DFT results

Task: estimate the r2SCAN result for AgLa₃SiS₇ (P6₃) (remark: signs depend on the cell's orientation).
Answer: electronic contribution to the electro-optic coefficient r33 -0.07 pm/V, electronic contribution to the electro-optic coefficient r51 -0.23 pm/V, electronic contribution to the electro-optic coefficient r13 -0.22 pm/V and electronic contribution to the electro-optic coefficient r41 0.00 pm/V